{"compound": "aqueous species Cu(CH2N5)(OH)⁻", "system": "linear, singlet, ligand bound by 1 ring N; ligand, in any protonation state: 5-aminotetrazolate", "method": "B3LYP-D4/C-PCM with no outer waters", "distance from the Cu center to the ligand's coordinated ring nitrogen [angstrom]": 1.880, "d(Cu–OH) [angstrom]": 1.845}
{"compound": "polar orthorhombic (Pca21) HfO2 with Ce on 12.5% of the cation sites, with the dopants filling adjacent cation planes in turn, normal to the polar phase's a axis", "system": "stress-free, Hf28Ce4O64 cell", "method": "r2SCAN+rVV10", "density ρ [g cm⁻³]": 10.021, "effective frequency of the polar phonons [cm⁻¹]": 295}